DFT results

formula	symmetry	functional	remark	result
hafnium monochloride	#166	r2SCAN+rVV10	-	equilibrium crystal shape (ECS) elongation 1; flatness of the equilibrium crystal shape 8.15; percentage of total facet area from the dominant form in the equilibrium morphology 81 %; ⟨γ⟩_Wulff 0.36 J/m^2; sphericity Ψ of the equilibrium particle shape 0.49
Nb2CoGa3	#194	r²SCAN	-	equilibrium crystal shape (ECS) elongation 1.25; flatness of the equilibrium crystal shape 1; percentage of total facet area from the dominant form in the equilibrium morphology 33 %; ⟨γ⟩_Wulff 1.94 J/m^2; formation energy at a particle size of 5 nm -0.166 eV atom⁻¹; sphericity Ψ of the equilibrium particle shape 0.97
Hf3AlB8	#191	r²SCAN	-	equilibrium crystal shape (ECS) elongation 1; flatness of the equilibrium crystal shape 2.071; percentage of total facet area from the dominant form in the equilibrium morphology 46 %; ⟨γ⟩_Wulff 2.24 J/m^2; formation energy at a particle size of 5 nm -0.583 eV atom⁻¹; sphericity Ψ of the equilibrium particle shape 0.86
ordered ScTe0.5S0.5	#160	r²SCAN	-	equilibrium crystal shape (ECS) elongation 1; flatness of the equilibrium crystal shape 1.04; ⟨γ⟩_Wulff 0.753 J/m^2; formation energy at a particle size of 5 nm -1.585 eV atom⁻¹; sphericity Ψ of the equilibrium particle shape 0.90
BiGaO4	#65	r²SCAN	with most of the surface rearranged	equilibrium crystal shape (ECS) elongation 1.15; flatness of the equilibrium crystal shape 1.25; percentage of total facet area from the dominant form in the equilibrium morphology 74 %; ⟨γ⟩_Wulff 0.665 J/m^2; formation energy at a particle size of 5 nm -1.282 eV atom⁻¹; sphericity Ψ of the equilibrium particle shape 0.86
Y2PbS	#141	r²SCAN	-	equilibrium crystal shape (ECS) elongation 1.08; flatness of the equilibrium crystal shape 1; percentage of total facet area from the dominant form in the equilibrium morphology 68 %; ⟨γ⟩_Wulff 0.60 J/m^2; formation energy at a particle size of 5 nm -1.294 eV atom⁻¹; area fraction of {001} facets in the Wulff shape 31.6 %
NiIr2F9	P321	r²SCAN	-	equilibrium crystal shape (ECS) elongation 1; flatness of the equilibrium crystal shape 1.01; percentage of total facet area from the dominant form in the equilibrium morphology 64 %; ⟨γ⟩_Wulff 0.55 J/m^2; formation energy at a particle size of 5 nm -1.658 eV atom⁻¹; sphericity Ψ of the equilibrium particle shape 0.90
barium zincate	#152	r²SCAN	-	equilibrium crystal shape (ECS) elongation 1; flatness of the equilibrium crystal shape 1.16; percentage of total facet area from the dominant form in the equilibrium morphology 22 %; ⟨γ⟩_Wulff 0.91 J/m^2; formation energy at a particle size of 5 nm -2.144 eV atom⁻¹; sphericity Ψ of the equilibrium particle shape 0.97
BaSn2Bi	#8	r2SCAN+rVV10	-	equilibrium crystal shape (ECS) elongation 1.01; flatness of the equilibrium crystal shape 1.072; percentage of total facet area from the dominant form in the equilibrium morphology 20 %; ⟨γ⟩_Wulff 0.54 J/m^2; formation energy at a particle size of 5 nm -0.407 eV atom⁻¹; sphericity Ψ of the equilibrium particle shape 0.96
Li2TiO2F	P-3m1	r²SCAN	-	equilibrium crystal shape (ECS) elongation 1; flatness of the equilibrium crystal shape 1.028; ⟨γ⟩_Wulff 0.80 J/m^2; formation energy at a particle size of 5 nm -2.880 eV atom⁻¹; sphericity Ψ of the equilibrium particle shape 0.82